First-principles data

According to DFT (LDA), α-PbO2-structured TiO2 with 1 La_Ti and 1 P_Ti substitutions in 16 formula units (lowest arrangement found, stress-free) (remark: the same calculation in r2SCAN+rVV10 missed its lab check; the rutile cell is partly reconstructed; the rutile cell can't hold a distortion that may lower it; the α-PbO2-type cell is partly reconstructed; these methods wrongly put other TiO2 phases below rutile; the α-PbO2-type cell's phonons weren't tested) has an E − E_rutile of -68.9 meV per formula unit.
According to r2SCAN+rVV10//rev-vdW-DF2, CH3OH* → CH2OH* + H* on Ru(0001) at a MeCp precoverage of 1.9 nm⁻² (1.59 nm² cell) (remark: the same calculation in rev-vdW-DF2 missed its lab check on clean surfaces' barriers; any barrier to entering the layer is left out) has an energy of the activated complex relative to the reactant in the gas phase of -0.09 eV.
According to DFT (r2SCAN), an O atom (bonded to 4 Zn; 3.60 Å from the defect) at interstitial H (charge -1; as a hydroxyl; nearest metals Zn at 2.5 Å, Zn at 2.5 Å, In at 2.6 Å, In at 2.9 Å and In at 3.1 Å) in amorphous InZnO_x (In/Zn = 1/1) (remark: not checked against measurements; a learned potential made the glass; it may ionize in a larger cell; metals trap two of the electrons, and in HSE06 such forms are almost never as stable as charge +1; includes a lasting rearrangement of the glass; without the cell's charged background, about 0.2 eV higher per unit of positive charge; with the core hole its sign may differ) has an initial-state contribution to the O 1s binding energy shift from the average over O atoms in the defect-free film of -0.07 eV and a ΔE_B(O 1s, initial state) with respect to the same site in the defect-free cell of 0.00 eV.
According to hybrid DFT (HSE06), Ta substituting for Hf next to a vacancy on the O sublattice (Ta(Hf)–V(O)) in HfZrO4 in Pc (polar orthorhombic phase, Hf and Zr in alternate (001) planes, charge -2, spin 1/2, on the O site with 1 Hf and 2 Zr at a mean 2.11 Å, about C1 symmetry, nucleus: Zr with 6 O at 2.03 to 2.31 Å, 3.06 Å from the atom with the most spin) has a Voronoi spin population of the atom of 0.074 electrons, a local s-channel spin population (PAW-sphere projection) of 0.007 electrons, a N_p↑ − N_p↓ in the atom's PAW sphere of 0.003 electrons, a d contribution to the site's PAW-sphere spin magnetisation of 0.034 electrons and a f-orbital spin population in the atom's PAW sphere of 0.001 electrons.